- Mg/Hf co-substituted wurtzite AlN with cation-site fractions of 16.7% Mg and 16.7% Hf, (0001) film, equibiaxial strain +2%, one SQS realization (Al32Mg8Hf8N48), lowest unconstrained path found for polarization switching in 48 f.u.: DFT (r2SCAN) (remark: not checked against measurements) activation barrier for ferroelectric switching 52.4 meV per formula unit
- wurtzite Al0.75Sc0.25N:C,O (4.17% C and 4.17% O on an anion-site basis), σ = 0, Al36Sc12C2N44O2 SQS (one configuration), lowest path found for P reversal of 48 f.u., no constraint on the path: r2SCAN+rVV10 (remark: not checked against measurements) activation barrier for ferroelectric switching 63.6 meV per formula unit